Computed values

A vacancy of O next to a vacancy of O in α-Al2O3 [R-3c] (net spin 1 μB at charge +1 and 0 μB at charge 0) was studied in HISS (remark: such values missed their lab check), where its emission width at 0 K (electron capture at charge +1) equals 0.68 eV and its emission width at 0 K (hole capture at charge 0) equals 0.70 eV.
Within DFT-r2SCAN, the complex formed by a substitutional B impurity at the C site and a substitutional Mg impurity at the Si site (B<sub>C</sub>–Mg<sub>Si</sub>) in 4H-silicon carbide (hexagonal Si site plus cubic (k) C site, M(q = 0) = 1 μ_B, M(q = -1) = 0 μ_B) (remark: one charge is never the lowest (negative U); such values missed their lab check) is found to have an emission width at 0 K (electron capture at charge 0) of 0.35 eV.
The complex formed by a substitutional Al impurity at the Zn site and a Ga vacancy (Al<sub>Zn</sub>–V<sub>Ga</sub>) in IGZO [P2/m] (no cation disorder, net spin moment per supercell 1 μB in charge state -1 and 0 μB in charge state -2) was studied in DFT-r2SCAN (remark: one charge is never the lowest (negative U); the same atoms are lower as another defect; such values missed their lab check), where its emission width at 0 K (electron capture at charge -1) equals 0.38 eV.
The complex formed by a substitutional Mg impurity at the Ga site and a N vacancy (Mg<sub>Ga</sub>–V<sub>N</sub>) in hexagonal gallium nitride (M<sub>tot</sub> = 1 μ_B at q = +1, M<sub>tot</sub> = 0 μ_B at q = 0) was studied in DD-r2SCAN (remark: one charge is never the lowest (negative U); such values missed their lab check), where its emission width at 0 K (electron capture at charge +1) equals 0.42 eV.
A substitutional Os impurity at the Ga site (Os<sub>Ga</sub>) in monoclinic gallium oxide (on Ga bonded to 6 O at 2.00 Å on average, magnetization 3 μB per cell at charge +2 and 2 μB per cell at charge +1) was studied in DFT-HSE06 (remark: the host also self-traps holes; such values missed their lab check), where its emission width at 0 K (hole capture at charge +1) equals 0.52 eV.
Within DFT-r2SCAN, a substitutional B impurity at the Be site (B<sub>Be</sub>) in α-beryllium oxide (spin-polarized, total moment 0 μB at charge state -3 and 1 μB at charge state -4, not the lowest-energy structure but a metastable one at charge state -3) (remark: the same atoms are lower as another defect; an unsure charge correction; such values missed their lab check) is found to have an emission width at 0 K (hole capture at charge -4) of 0.73 eV.
The complex formed by a substitutional In impurity at the Hf site and a substitutional Lu impurity at the Hf site (In<sub>Hf</sub>–Lu<sub>Hf</sub>) in m-hafnium oxide (spin-polarized, total moment 1 μB at charge state -1 and 0 μB at charge state -2, not the lowest-energy structure but a metastable one at charge state -2) was studied in HISS (remark: one charge is never the lowest (negative U); the pair isn't bound at some charges; such values missed their lab check), where its emission width at 0 K (electron capture at charge -1) equals 0.55 eV.
Within DFT-r2SCAN, a substitutional Ta impurity at the Cd site (Ta<sub>Cd</sub>) in zinc blende cadmium telluride [F-43m] (M<sub>tot</sub> = 1 μ_B at q = +2, M<sub>tot</sub> = 2 μ_B at q = +1) (remark: such values missed their lab check) is found to have an emission width at 0 K (electron capture at charge +2) of 0.14 eV.